| compound | symmetry | case | method | remark | result | experiment |
|---|---|---|---|---|---|---|
| (010) Al3 B1 P4 surface | Cm | d_slab = 7.4 Å | PBE+D3(BJ) | - | calculated E_g^dir 1.655 eV | - |
| molybdenum tungsten sulfide (MoWS4) | - | sheet | GGA-PBE | - | CBM depth below vacuum 4.0 eV | - |
| mercury zinc telluride (Hg4ZnTe5) | R3m | (11-20)-oriented surface, d_slab = 9.1 Å | PET-OMat-S+D3(BJ) (machine-learned potential) | - | γ_surf 0.3 J/m2 | - |
| (001) C49 zirconium disilicide surface | - | d_slab = 3.7 Å | PET-OMat-S (machine-learned potential) | - | γ_surf 1.5 J/m2 | - |
| C1 Ge6 Si7 | R3m | neutral Si monovacancy (site 3 of 7), 42-atom simulation cell, with respect to the elemental phases | DFT-LDA | doubtful: it includes the strain energy of another functional's geometry | E_form 0.9 eV | - |
| Hf2 S4 Se3 Te1 Zr2 | - | sheet | GGA-PBEsol | - | calculated VBM–CBM gap 0.3 eV | - |
| Ge1 Si7 | R3m | - | WC | - | calculated largest energy gap near the Fermi level 0.442 eV; calculated E_gap (HOMO-LUMO) 0.442 eV | - |
| scandium aluminum nitride (Sc3Al2N5) | C2/m | (110)-oriented surface, d_slab = 11.6 Å | r²SCAN | doubtful: it includes the strain energy of another functional's geometry | γ_surf 2.9 J/m2 | - |
| Al5 Ga3 P7 Sb1 | Cm | - | SevenNet-0 (machine-learned potential) | - | ΔE_f -0.5 eV/atom | - |
| (001) A15 tantalum surface | - | d_slab = 3.3 Å | revPBE | - | workfunction 4.2 eV | Ta (Im-3m): work function 4.15 eV (single crystal, (001) face) |
| (11-20) C1 Hf1 N1 Nb1 surface | P3m1 | d_slab = 9.3 Å | GGA-PBE | doubtful: it includes the strain energy of another functional's geometry | γ_surf 3.1 J/m2 | - |
| NbRu2Ti | Fm-3m | (110) surface, 6.6 Å film | GGA-PBEsol | doubtful | density of electronic states g(E) within roughly 0.2 eV on either side of the Fermi level 0.742 states/eV per atom | - |
| tungsten molybdenum silicide (W3MoSi8) | Cmmm | Si-site As (next to 1 Mo, 5 Si and 4 W), 1/24 substitution | PET-OMat-S (machine-learned potential) | - | energy of substitution 1.1 eV | - |
| (10-10) wurtzite cadmium sulfide surface | - | d_slab = 3.6 Å | HSE06@PBE | - | calculated VBM–CBM gap 2.9 eV | bulk CdS (greenockite, P63mc): band gap 2.4 eV |
| Ba-Al compound BaAl4 | I4/mmm | Al-site Si (4-fold site), 5% Si doping | vdW-DF-cx | - | density of electronic states g(E) within roughly 0.4 eV on either side of the Fermi level 0.288 states/eV per atom | - |
| Au-Cu-Sn compound AuCuSn8 | C222 | (100)-oriented surface, d_slab = 6.4 Å | GGA-PBEsol | doubtful | density of electronic states g(E) within roughly 0.2 eV on either side of the Fermi level 0.385 states/eV per atom | - |